DFT results

Compound	System	Theory	Remark	Result
SiMe3(OH) adsorbed on bare α-Al2O3(0001)	molecular adsorption, coverage 0.73 nm⁻²	rev-vdW-DF2//r²SCAN+rVV10	not checked against measurements; at best metastable, as a reacted form is lower in r2SCAN+rVV10	adsorption energy (negative if bound) -1.72 eV
HCOOH on an initially clean (100) surface of TiN	molecular adsorption, coverage 0.86 nm⁻²	r²SCAN+rVV10	this method missed its lab check; the program warned about an electronic state; at best metastable, as a reacted form is lower in r2SCAN+rVV10	adsorption energy (negative if bound) -1.17 eV
tBuOH adsorbed on Ru(0001), with a quarter layer of O in hcp hollows (2×2)	molecular adsorption, coverage 0.99 nm⁻²	vdW-DF2	not checked against measurements	adsorption energy (negative if bound) -0.93 eV
PH₃/a-SiO₂ (4.1 F nm⁻²)	molecular adsorption, coverage 0.69 nm⁻²	HSE06-D3//r²SCAN+rVV10	not checked against measurements; one small patch, and a learned potential made the glass; the surface is metastable, as it has a lower form	adsorption energy (negative if bound) -0.36 eV
1,3-c-C6H8 adsorbate on Ir(211)	chd: 1,3-cyclohexadiene	r²SCAN+rVV10//rev-vdW-DF2	the same calculation in rev-vdW-DF2 missed its lab check	adsorption energy E_ads (negative = bound) -3.89 eV; formation energy w.r.t. CH₄(g) + H₂(g) 3.51 eV
N₂ on F/Mo(110) at an F precoverage of 10.7 atoms/nm²	surface cell area 1.12 nm²	rev-vdW-DF2	this method missed its lab check on clean surfaces; the layer rearranges into a higher form than its reference, and a lower one may exist; the layer has a lower arrangement that the search missed	adsorption energy E_ads (negative = bound) -1.06 eV; adsorption energy difference from the bare surface (positive if weaker) 0.54 eV
Si₂H₆/monoclinic ZrO₂(1̄11) adsorption system, bare surface	molecular adsorption, coverage 0.75 nm⁻²	rev-vdW-DF2//r²SCAN+rVV10	not checked against measurements; at best metastable, as a reacted form is lower in r2SCAN+rVV10	adsorption energy (negative if bound) -0.74 eV
ZrCp(NMe2)3 adsorbed on β-Si3N4(0001) with 6.0 OH and 6.0 NH per nm²	molecular adsorption, coverage 0.67 nm⁻²	HSE06-D3//r²SCAN+rVV10	not checked against measurements; the surface is metastable, as it has a lower form; at best metastable, as a reacted form is lower in r2SCAN+rVV10	adsorption energy (negative if bound) -0.78 eV
MoO₂Cl₂-adsorbed hydroxylated m-HfO₂ (1̄11) surface, 2.3 bridging and 2.3 terminal OH groups/nm²	molecular adsorption, coverage 0.76 nm⁻²	r²SCAN+rVV10	not checked against measurements	adsorption energy (negative if bound) -2.41 eV
hydroxylated anatase TiO₂(001) (4.7 terminal OH per nm²) with adsorbed MoF₆	molecular adsorption, coverage 0.78 nm⁻²	r²SCAN+rVV10	not checked against measurements; the real surface's reconstruction is left out; at best metastable, as a reacted form is lower in r2SCAN+rVV10	adsorption energy (negative if bound) -1.32 eV
atomic Cl adsorbed on bare diamond(100), with symmetric dimers (2×1)	coverage 0.99 per nm²	r²SCAN+rVV10	this method missed its lab check	adsorption energy (negative if bound) -3.42 eV; adsorption energy relative to ½ Cl₂ -2.11 eV
AlMe2(OiPr) adsorbed on fluorinated wurtzite ZnO(10-10), with 11.9 F per nm²	coverage 0.75 per nm², intact	r²SCAN+rVV10	not checked against measurements; counts from the monomer, though the vapour can be largely dimers; the surface is metastable, as it has a lower form; at best metastable, as a reacted form is lower in r2SCAN+rVV10; a bond of the surface opens	adsorption energy (negative if bound) -2.67 eV
N₂H₄ adsorbate on a bare silicon (100) substrate, p(2×2) buckled-dimer surface	molecular adsorption, coverage 0.85 nm⁻²	ωB97M-V//r²SCAN+rVV10	the same calculation in r2SCAN+rVV10 missed its lab check; at best metastable, as a reacted form is lower in r2SCAN+rVV10	adsorption energy (negative if bound) -1.92 eV
cyclo[C(CH3)CH2CH2CH2CH] adsorbed on Sc/Si-terminated ScSi(010) (axes c < a < b)	-	RPBE//rev-vdW-DF2	the same calculation in rev-vdW-DF2 missed its lab check; the program warned about an electronic state	adsorption energy E_ads (negative = bound) 0.15 eV; formation energy w.r.t. CH₄(g) + H₂(g) 6.12 eV
NH3 adsorbed on a free monolayer of h-BN	coverage 0.74 per nm², intact	ωB97M-V//r²SCAN+rVV10	not checked against measurements	adsorption energy (negative if bound) -0.15 eV
CoCl2 adsorbed on Si-terminated CoSi2(111)	-	RPBE//rev-vdW-DF2	the same calculation in rev-vdW-DF2 missed its lab check	adsorption energy E_ads (negative = bound) -2.37 eV; reaction energy of formation from solid cobalt, gaseous HCl and gaseous H₂ -1.44 eV